- Hf2ZrCrN4 (Pmmm): DFT (PBEsol) density of states within about 0.2 eV of the Fermi energy 0.379 states/eV per atom, spin polarization near EF 6.43 %, isotropic shear modulus μ (Hill approximation) 156.2 GPa, Young's modulus E in the Hill approximation 391.6 GPa, max. atomic spin moment ms 2.279 μ_B, ν (Hill average) 0.254
- BaHgZn2 (R3m): OFR2 density of states within about 0.2 eV of the Fermi energy 0.744 states/eV per atom, mean magnitude of the group velocity on the Fermi surface 4.331 10⁵ m/s
- Sc4IrCoPt2 (R-3m): vdW-DF2 density of states within about 0.2 eV of the Fermi energy 0.615 states/eV per atom, spin polarization near EF -9.36 %, max. atomic spin moment ms 0.739 μ_B
- V3Mn3Ge2 (Pmm2): DFT-LDA density of states within about 0.2 eV of the Fermi energy 0.788 states/eV per atom
- Fe7Pt (Cmmm), under biaxial strain of +1% in the (010) plane: DFT (PBEsol) density of states within about 0.2 eV of the Fermi energy 0.972 states/eV per atom, spin polarization near EF 12.41 %, max. atomic spin moment ms 2.603 μ_B, mean biaxial stress (tension positive) 3.790 GPa
- Sc2InS (R-3m), +3% axial strain in the [1-100] direction: DFT (PBEsol) density of states within about 0.2 eV of the Fermi energy 0.498 states/eV per atom, mean magnitude of the group velocity on the Fermi surface 3.946 10⁵ m/s, total energy per atom referenced to zero strain 5.399 meV/atom, σ (uniaxial, tension positive) 2.764 GPa
- Pt8Li (I4/mmm): r2SCAN+rVV10 density of states within about 0.2 eV of the Fermi energy 0.879 states/eV per atom
- VNb2Cr2N5 (Imm2): TASK density of states within about 0.2 eV of the Fermi energy 0.390 states/eV per atom, spin polarization near EF 15.74 %, max. atomic spin moment ms 3.096 μ_B
- SrRh2O6 (P-31m): WC density of states within about 0.2 eV of the Fermi energy 0.967 states/eV per atom, spin polarization near EF 5.65 %, max. atomic spin moment ms 0.113 μ_B
- Y4Pt4Ga (C2/m): MS-PBEl density of states within about 0.2 eV of the Fermi energy 0.638 states/eV per atom
- BaSr4Y4 (I4/mmm), constrained to the BaSr4Ca4 lattice: HSE12s density of states within about 0.2 eV of the Fermi energy 2.065 states/eV per atom
- CaCoZn3 (Pm-3m), constrained to the BaCoZn3 lattice: DFT (PBEsol) density of states within about 0.2 eV of the Fermi energy 0.470 states/eV per atom, max. atomic spin moment ms 0.000 μ_B